DFT results

[r²SCAN+rVV10] C13H17N3O (aminophenazone) (space group #4): electrons per atom (filled shells, N 2p) = 3.5, band centre from the valence band top (filled shells, N 2p) = -4.24 eV
[r2SCAN] CaB8O11(OH)4 (space group #4): elastic constant (C46) = -13.7 GPa
[r2SCAN] Ca2Ag3Zn4 (space group #69): unscreened plasma energy of free electrons = 5.35 eV, least unscreened plasma energy over polarisations = 5.13 eV, lowest plasmon = 10.04 eV, plasmonic quality −ε1/ε2 at 633 nm = 1.8, sunlight absorbed by an opaque piece = 19 %, daylight through a 10 nm film = 33 %
[r²SCAN+rVV10 shifted to the HSE06 gap] LiAgPbBr4 (space group #74): refractive index at 589 nm (along a) = 2.12, refractive index at 589 nm (along b) = 2.18, refractive index at 589 nm (along c) = 2.14
[r²SCAN+rVV10] RbYZnCl6 (space group #163): mean electron mass = 1.60 m_e
[r²SCAN+rVV10] Na2OsBr6 (space group #14): electron mass (normal to the ab plane) = 12 m_e, electron mass (along a) = 29 m_e
[r2SCAN] Sc2ZrAl (space group #119): mean Bader charge (Sc) = 0.96 e, mean Bader charge (Zr) = -0.22 e, mean Bader charge (Al) = -1.70 e
[r²SCAN+rVV10] NaHgOsO4 (space group #63): sizes of spin moments (with spin-orbit coupling, Os) = 0.29 μB